Computed values

DFT (PBEsol) run on orthorhombic Pb2MgSbBi in Cmc21, orthorhombic, at the lattice parameters of Ca2MgSbBi finished: mean distance to the closest neighbouring atom = 3.023 Å, average first-shell bond length around the Pb site = 3.537 Å
hybrid DFT (HSE06) run on orthorhombic CuCoBa2N2 in Pmmm, orthorhombic finished: magnetic moment = 0.00 μB per atom
SCAN run on orthorhombic Nb2NaKS6 in Pmm2, orthorhombic (remark: doubtful: it relaxed to a cell whose proportions differ from the given one's by over 8%) finished: formation enthalpy = -1.07 eV per atom
DFT (r2SCAN) run on hexagonal ZnCsP in P-6m2, hexagonal, [1-100] axis strained uniaxially by -2.4% finished: strain energy = 4.765 meV per atom, σ (uniaxial, tension positive) = -2.259 GPa
DFT (PBEsol) run on HgInAs in C2/m finished: shortest bond length from As to its first coordination sphere = 2.613 Å, longest As–neighbour distance in the first coordination sphere = 3.203 Å
DFT (PBEsol) run on monoclinic Zn2Cd3MgSe6 in Cm, monoclinic finished: formation enthalpy = -0.68 eV per atom
DFT (r2SCAN) run on HfZr3O8 in P1, +0.75% biaxial strain in the (001) plane (remark: doubtful) finished: effective mass of electrons = 1.93 m_e
DFT (LDA) run on hexagonal germanium carbide in P63/mmc, hexagonal (remark: without LO-TO splitting) finished: highest phonon wavenumber at q = 0 (without LO–TO splitting) = 892 cm⁻¹
DFT (r2SCAN) run on rhombohedral VNb2Ta2C5 in R3m, rhombohedral, -0.75% biaxial strain parallel to (0001) (remark: doubtful) finished: strain energy = 2.323 meV per atom
PET-OMat-S (machine-learned potential) run on tetragonal Ag8V in I4/mmm, tetragonal finished: lowest optical phonon frequency at Γ (imaginary shown as negative) = 81.31 cm⁻¹
r2SCAN+D3(BJ) run on tetragonal BiCuSb in I4mm, tetragonal finished: mass density = 9.283 g cm⁻³, mean distance to the closest neighbouring atom = 2.835 Å, length of lattice vector a = 3.365 Å, c-axis lattice parameter = 12.46 Å, ⟨d_NN⟩ (Bi site, 13-fold coordination) = 3.382 Å
MACE-MPA-0 (machine-learned potential) run on hexagonal Fe3VTa2 in P63/mmc, hexagonal (remark: without LO-TO splitting) finished: highest phonon wavenumber at q = 0 (without LO–TO splitting) = 279 cm⁻¹